## Ga3Al2As4Sb (R3m, no. 160)
rev-vdW-DF2 results
E_form: -0.3 eV/atom

## HgZnSe2 (P3m1, no. 156), (11-20)-oriented surface, 8.5 Å thick film
DFT-LDA results
conduction band minimum below the vacuum level: 4.8 eV

## La2SO6 (C2/c, no. 15), (001)-oriented surface, 15.9 Å thick film
GGA-PBEsol results
E_surf: 0.8 J m⁻²

## SiMoN2H4 (Amm2, no. 38)
DFT-LDA results
mean atomic volume: 10 A^3/atom

## TiN (I4/mmm), under -1% of biaxial strain in the (001) plane
GGA-PBEsol results
DOS within ~0.4 eV of EF: 0.381 states/eV per atom

## Mo2S3Se (Pm, no. 6), ultrathin sheet, N = 2 layers
r2SCAN+D3(BJ) results
electron band mass: 0.47 mₑ

## delafossite PdCoO2 (R-3m), (11-20) surface, 5.7 Å film
MACE-MPA-0 (machine-learned potential) results
E_surf: 0.9 J m⁻²

## HfTiN2 (P4/mmm, no. 123)
DFT-LDA results
DOS within ~0.4 eV of EF: 0.379 states/eV per atom

## 1T-PtSe2 (P-3m1), Bi substituting for Se, under +1.6% of biaxial strain in the (0001) plane, 1 in 18
PBE+D3(BJ) results
ΔE_sub: 0.2 eV

## CsCl-type RuTi, (110)-oriented surface, 4.4 Å thick film
GGA-PBE results
DOS within ~0.2 eV of EF: 0.783 states/eV per atom

## WMo2S6 (Cm, no. 8), ultrathin sheet, 1 layer thick
PW91 results
conduction band minimum below the vacuum level: 4.1 eV

## TaNbW2Si8 (Cmm2), (010) surface, 4.0 Å film
GGA-PBE results
remark: doubtful: it includes the strain energy of another functional's geometry
E_surf: 2.2 J m⁻²